r²SCAN gives HgTl₂PbCl₄ (C2/m, No. 12) (biaxially strained by -2% in the (100) plane) a lattice constant a of 13.97 Å, a lattice constant b of 4.284 Å, a lattice constant c of 8.824 Å, a density of 6.444 g/cm³, a mean distance to the nearest neighbour of 3.007 Å and a shortest distance from Cl to its first shell of neighbours of 2.875 Å. HSE gives Ba₂LaZrO₆ (C2/m, No. 12) (ε_[010] = -1.6%, uniaxial) a calculated band gap of 0.00 eV. PBEsol+U gives Ga3VO7 (R3m) a mean electronic relative permittivity of 4.129, a long-wavelength refractive index (mean over directions) of 2.032 and a birefringence (extraordinary less ordinary index) of -0.010. GGA-PBEsol gives Al₈As₇Sb (P4̄m2, No. 115) an elastic Debye temperature of 365.3 K. HSE gives Al3Ga2Sb2As3 (Cm) (-1% biaxial strain in the (001) plane) a volume of 24.9 Å³ per atom. GGA-PBEsol predicts that ZrSi4C5 (I-4) (remark: without LO-TO splitting) has a highest zone-center phonon frequency of 798 cm⁻¹. MACE-MPA-0 (machine-learned potential) gives ScInS₂ (R3m, No. 160) a formation energy of -1.30 eV per atom. HSE12s gives bixbyite In₂O₃ (biaxially strained by +1.2% in the (001) plane) a calculated band gap of 2.82 eV. Experimentally, In2O3 (Ia-3) has an optical gap of 3.75 eV (direct, undoped). r²SCAN gives AgHfZn₄ (P6/mmm, No. 191) a resistivity times mean free path, ρλ (along c) of 8.743 10⁻¹⁶ Ω m². SevenNet-l3i5+D3(BJ) (machine-learned potential) gives YInO2S (P4mm) (remark: without LO-TO splitting) a highest zone-center phonon frequency of 504 cm⁻¹. r²SCAN gives Pt₂CdB (P3̄m1, No. 164) (remark: doubtful: it relaxed to a cell whose proportions differ from the given one's by over 8%) a resistivity times mean free path, ρλ (along c) of 11.88 10⁻¹⁶ Ω m². GGA-PBEsol gives La₅C (R3̄m, No. 166) an elastic constant C33 of 53.63 GPa, an elastic constant C44 of 6.71 GPa, a Poisson's ratio (Hill average) of 0.299, a longitudinal speed of sound in a polycrystal of 2.801 km/s, a transverse speed of sound in a polycrystal of 1.499 km/s and an elastic Debye temperature of 159.7 K.